When KPr3Se4 [P63/mmc] is calculated with r²SCAN+rVV10 (remark: 4f moments left out), the magnetic moment is 0.00 μB/atom. We ran DFT (r2SCAN) on AlIn$_{2}$Sb$_{3}$ [I$\bar{4}$m2] and found that its magnetic moment is 0.00 μB/atom. When CdAg$_{2}$O$_{4}$ [I4$_{1}$/amd] is calculated with r²SCAN+U, the magnetic moment is 0.00 μB/atom. When CoZnGa2 [P42/mnm] is calculated with DFT (r2SCAN), the magnetic moment is 0.00 μB/atom.